Computed values

[harmonic transition-state theory on rev-vdW-DF2] conversion of surface-bound Zn(C₂H₅)₂ and MoF₅ into surface-bound Zn(C₂H₅)₂F and MoF₄ on Mo(110) (remark: this method missed its lab check on barriers; no saddle, as the path falls straight to the products): log10 k_fwd (s⁻¹ per site, unit coverages) at 200 °C = 12.7, log10 k_fwd (s⁻¹ per site, unit coverages) at 300 °C = 12.6, log10 k_fwd (s⁻¹ per site, unit coverages) at 400 °C = 12.5
[DFT (r2SCAN)] an O vacancy in a stack of amorphous HfO2 and amorphous SiO2 between TiN(001) electrodes with 1.7 more O per nm², 4.5 Å from the electrode's outer plane at interface 1 (with the amorphous HfO2), in the amorphous HfO2, at a site bonded to 3 Hf, 8.6×10¹³ per cm² (remark: one site in one model; only metastable here): Bader charge transfer from defect to electrode, in electrons gained by the electrode = 0.01, shortest distance across the vacancy, Hf-Hf = 3.38 Å
[ωB97M-V//r²SCAN+rVV10 with a CCSD(T) cluster correction] Si₀.₅Ge₀.₅(001) 2×1, Cl-covered, strained to Si, −2.0%, reaction H2(g) + Cl* → H* + HCl(g) (exchange with a surface group; the two bonds swap partners) at a surface Si atom, A = 2.36 nm² per surface cell (remark: not checked against measurements; one random arrangement of the alloy): adsorption energy before reaction (negative if bound) = -0.04 eV, net reaction energy including product desorption, from separated reactants to separated products = 0.69 eV, energy change from separated reactants to products still adsorbed on the surface = 0.52 eV, ΔE_des of the gaseous product = 0.17 eV
[PBEsol + non-self-consistent spin-orbit coupling on rescaled r²SCAN geometries] tungsten carbide [P6̄m2, no. 187], unsupported nanowire of diameter 0.46 nm with its axis along [101̄0], made, 8-atom W₄C₄ repeat unit (remark: partly reconstructed from the ideal cut): electronic DOS per atom at the Fermi energy (smearing applied, Fermi energy in the bandgap) = 0.0011 states/(eV atom)
[ωB97X-D3(BJ)] gaseous Ti(NH2)3, name: triamidotitanium: center–ligand internuclear distance R(Ti–N) = 1.915 Å, nitrogen–titanium–nitrogen angle = 120 deg
[r²SCAN+rVV10] bare Ru(0001), reaction Hf(NMe2)4 → C8H23HfN4* + H* (by C-H scission; Hf(NMe2)4 = tetrakis(dimethylamido)hafnium) at a full inhibitor layer of benzotriazole (bound by benzotriazole → C6H5N3*; 1.9 per nm²), less one molecule per cell,, 1.57 nm² cell (remark: not checked against measurements): transition-state energy relative to the separated reactants = -2.22 eV, activation barrier from the adsorbed state = 0.39 eV, transition-state destabilization by the inhibitor (positive if raised), inhibited minus uninhibited surface at their respective best sites = 1.35 eV, reaction energy with the products still adsorbed, referenced to the separated reactants = -3.06 eV
[binary-encounter-Bethe (BEB) theory on Hartree-Fock orbitals with an ωB97M-V threshold] gaseous MeSO3H, name: methanesulfonic acid (remark: not checked against measurements): total electron-impact ionization cross section at 100 eV = 9.02 Å², total electron-impact ionization cross section at 200 eV = 7.77 Å², total electron-impact ionization cross section at 500 eV = 4.85 Å², total electron-impact ionization cross section at 1000 eV = 3.01 Å²
[DFT (PBEsol)] RhGe4 [P3121], r2SCAN structure: resistivity–mean free path product for transport along a, constant-λ approximation = 38.7 ×10⁻¹⁶ Ω m², ρλ along the c axis at constant λ = 20.4 ×10⁻¹⁶ Ω m², constant-mean-free-path ρλ (harmonic mean over the three principal axes) = 29.8 ×10⁻¹⁶ Ω m²
[B2GP-PLYP-D3(BJ)//ωB97X-D3(BJ)] the gas-phase dissociative ionization e⁻ + AsHF → AsH⁺ + F + 2 e⁻ (remark: not checked against measurements): thermodynamic energy threshold E_thr at 0 K = 13.68 eV
[CCSD(T)//ωB97X-D3(BJ)] the gas-phase dissociative electron attachment e⁻ + TaCl3 → TaCl2 + Cl⁻ (remark: not checked against measurements; a ground state's spin is unsure): thermodynamic energy threshold E_thr at 0 K = 1.27 eV
[hybrid DFT (HSE06)] Hf₀.₅Zr₀.₅O₂ (polar orthorhombic, Pca2_1) co-doped with Gd on 3.12% and Ga on 3.12% of cation sites, with charge-compensating vacancies on 1.56% of the O sublattice, zero stress, single Hf₁₅Zr₁₅GdGaO₆₃ SQS, single domain, axis 1 ∥ long axis, axis 3 ∥ P (fluorite reference) (remark: not checked against measurements): elastic stiffness constant C11 = 331 GPa, elastic stiffness constant C22 = 402 GPa, elastic stiffness constant C33 = 399 GPa, elastic stiffness constant C23 = 132 GPa, elastic stiffness constant C13 = 99 GPa, elastic stiffness constant C12 = 134 GPa
[HSE06 + Boltzmann transport with a constant mean free path] YNiB₄ [I4/mmm, no. 139], r2SCAN-relaxed structure (remark: the same calculation in r2SCAN missed its lab check; a component's sign depends on the scattering that is assumed): initial slope dρ_H/dB of the ordinary Hall resistivity for B ∥ a at 295 K (negative if electron-like) = -1.38 ×10⁻¹⁰ m³/C, ordinary Hall coefficient R_0 in the low-field limit (T = 295 K, H ∥ c, negative for electrons) = -11.8 ×10⁻¹⁰ m³/C, orientation-averaged normal Hall coefficient at 295 K (low field, negative for n-type conduction) = -4.85 ×10⁻¹⁰ m³/C
[HSE06 (relaxed in HSE06)] O-site vacancy in 1:5 Ga:Zn amorphous oxide (cation atomic ratio), 150-atom supercell, sample 3, E_F at the CBM, referenced to ½O₂ (remark: a learned potential made the glass; not checked against measurements): formation energy of the most favorable site in the +2 charge state = 2.98 eV, formation energy of the most favorable site in the 0 charge state = 2.46 eV
[HSE06 on r²SCAN+rVV10 geometries] polar orthorhombic Hf₀.₅Zr₀.₅O₂ (space group 29) with cation-site Ca at 3.12% and compensating O vacancies on 1.56% of the O sublattice, biaxially strained (-1%) (111) film, single Zr₁₆Hf₁₅CaO₆₃ SQS, coherent polarization reversal through the tetragonal structure (remark: not checked against measurements): energy barrier for polarization reversal = 51.0 meV per formula unit
[rev-vdW-DF2//r²SCAN+rVV10] bare Cu(111), full inhibitor layer of benzenethiol (bound by PhSH → C6H5S* + ½ H2), 1.48 nm² cell, 5.4 molecules per nm² (remark: r2SCAN+rVV10 missed its lab check on layers' densities and losses; the full layer is bonded otherwise than a lone molecule): reaction energy per molecule, averaged over the layer = -1.16 eV, reaction energy of putting back the most weakly held molecule = -0.94 eV
[DD-PBE0 on HSE06 geometries] m-zirconia, Oᵢ, charge +1, spin 1/2, about C1 symmetry, nucleus: Zr with 7 O at 2.07 to 2.27 Å, 3.25 Å from the atom with the most spin (remark: this charge is never the stable one; the isotropic part is numerically unsure by about 3 MHz; the isotropic part lacks core polarization): a_iso(⁹¹Zr) = 2.84 MHz
[r²SCAN+rVV10] one Li atom on free-standing monolayer 1H-WSe2 with O in place of one Se of the upper face, where it lands from below (remark: the spin state depends on the k-mesh): Li magnetic moment (Hirshfeld) = 0.00 μ_B, net spin magnetization = 1 μ_B
[HSE06-D3(BJ)//r²SCAN+rVV10] amorphous SiO2 with 4.1 Si-CH3 per nm², etch step (*O)3Si(CH3) + HF(g) + H2O(g) → (*O)3SiF + CH4(g) + H2O(g) (HF replacing CH3, with H2O as the proton's relay), Si site with initial d(Si–O) = 1.62, 1.64, 1.67 Å and d(Si–C) = 1.85 Å, 1.45 nm² supercell (remark: not checked against measurements; may include the release of crowding strain; one patch of a glass that a learned potential made; one site of one small amorphous model): reaction energy ΔE = E(separated products) − E(separated reactants) = -1.56 eV, reaction energy with products still adsorbed, relative to the separated reactants = -1.95 eV, total desorption energy of both gaseous products = 0.39 eV
[transition-state theory on r²SCAN+rVV10 (no better than guessing on published processes)] bare Cu(111) vs. a-HfO₂ (6.7 OH/nm²), initial uptake of tetrakis(tert-butoxo)hafnium after the inhibitor 3-hexyne (100 Pa; a layer with a one-molecule gap in each cell wherever it stays), p_precursor = 10 Pa (remark: this method missed its lab check on sticking probabilities; first steps on ideal surfaces, not a film's selectivity; one patch of a glass that a learned potential made; this approach missed its lab check on selectivity; uptake on Cu(111) is rough): log10 of the Cu(111)/HfO₂ uptake rate ratio at 250 °C = -15.2, log10 of the Cu(111)/HfO₂ uptake rate ratio at 350 °C = -14.2
[r²SCAN+rVV10] layered hexagonal phase of AlN with a boron cation fraction of 4.17%, constrained to stay flat, fully relaxed Al₄₆B₂N₄₈ supercell, one special quasi-random structure (remark: not checked against measurements): unit-cell dimension a = 3.247 Å, c-axis length = 4.197 Å
[RPBE//rev-vdW-DF2] the reaction CH3NH2* → CH3NH* + H* on Si-terminated NbSi2(10-12): transition-state energy relative to the gas-phase reactant = 0.57 eV
[hybrid DFT (HSE06)] HZO [Pc, no. 7], Cr interstitial migration, an ordered alloy, path: the lowest for long-range travel along one line, charge 0 (remark: a change of spin could lower the barrier; a rival form or path lies close; not checked against measurements): migration volume (positive if pressure raises the barrier) = 7.2 Å³
[DFT (r2SCAN)] Hf₀.₅Zr₀.₅O₂ (polar orthorhombic, Pca2_1) co-doped with La on 6.25% and Sc on 6.25% of cation sites, with charge-compensating vacancies on 3.12% of the O sublattice, zero stress, single Hf₁₄Zr₁₄La₂Sc₂O₆₂ SQS, single domain, axis 1 ∥ long axis, axis 3 ∥ P (fluorite reference) (remark: not checked against measurements; the polar phase is strongly distorted): e33 = -0.56 C/m2, e31 = -0.08 C/m2, e32 = -0.95 C/m2, e15 = 0.16 C/m2, e24 = 0.78 C/m2
[harmonic transition-state theory on rev-vdW-DF2] dissociation of SiClN(CH₃)₂* into SiN(CH₃)₂* and Cl* on Si-terminated hexagonal MoSi₂(101̄1) (remark: this method missed its lab check on barriers): log₁₀ of the forward rate constant k_f (s⁻¹) at 200 °C = 7.8, log₁₀ of the forward rate constant k_f (s⁻¹) at 300 °C = 8.8, log₁₀ of the forward rate constant k_f (s⁻¹) at 400 °C = 9.6, log₁₀(k_−1/s⁻¹), reverse step, per site with θ = 1 for each reacting adsorbate, T = 300 °C = 5.5
[LAK on r²SCAN geometries] low-density a-InGaZnO₄ (ρ = 5.53 g/cm³), Ga atom (bonded to 4 O; 3.98 Å from the defect) at an O vacancy holding two H (charge +2; as one H on metal and a hydroxyl; the missing O was bonded to 1 Ga and 2 Zn; nearest metals Ga at 2.1 Å, Zn at 2.2 Å, Zn at 2.5 Å, Zn at 3.3 Å and Ga at 3.9 Å) (remark: such values missed their lab check; a learned potential made the glass): ⁷¹Ga quadrupolar coupling constant C_Q = 17.0 MHz
[DFT (LDA)] 4H hexagonal SrHfO3, stress-free (remark: not checked against measurements; the 4H hexagonal cell's phonons weren't tested): total energy with respect to the perovskite phase = 705.4 meV per formula unit
[B2GP-PLYP-D3(BJ)//ωB97X-D3(BJ)] gas-phase electron–SbClBr collision process yielding the SbCl⁺ fragment ion, a neutral Br atom and 2 free electrons (remark: not checked against measurements): thermodynamic energy threshold E_thr at 0 K = 11.02 eV
[ωB97M-V//ωB97X-D3(BJ)] gas-phase dissociation AlMe2(O2CH)⁺ → AlMe2⁺ + O2CH (remark: not checked against measurements): dissociation energy D_0 = 3.02 eV
[DFT (LDA)] Mg-Ti co-doped wurtzite AlN with 16.7% Mg and 16.7% Ti on the cation sites, (0001) film, +2% epitaxial strain, one Al₃₂Mg₈Ti₈N₄₈ SQS supercell (remark: not checked against measurements): unit-cell dimension a = 3.232 Å, c-axis length = 4.838 Å
[DFT (PBEsol)] monolayer GeSe in the SnS structure, biaxial strain ε = +1%, relaxation started from a polar configuration (remark: not checked against measurements): σ_AC (2D stress along armchair, positive for tension) = 0.51 N/m, σ_2D along the zigzag direction (tensile > 0) = 0.77 N/m
[DFT (r2SCAN)] indium zinc oxide (amorphous, 1 In per 1 Zn), In atom (bonded to 5 O; 2.64 Å from the defect) at interstitial H (charge +1; as a hydroxyl; nearest metals In at 2.6 Å, In at 2.6 Å, In at 2.7 Å, In at 2.8 Å and In at 2.8 Å) (remark: such values missed their lab check, which had only other elements; a learned potential made the glass; includes a lasting rearrangement of the glass): ¹¹⁵In nuclear quadrupole coupling constant (C_Q) = -181 MHz, EFG asymmetry parameter η = 0.75
[DFT (r2SCAN)] (213̄0) 180° domain wall in wurtzite CuI, IDB* with kinks 2.5 u.c. apart, migration step = shift of the existing kinks, -3% biaxial strain ⊥ c (remark: not checked against measurements; a lower form on the path isn't counted): domain wall formation energy per unit area = -8.6 mJ/m²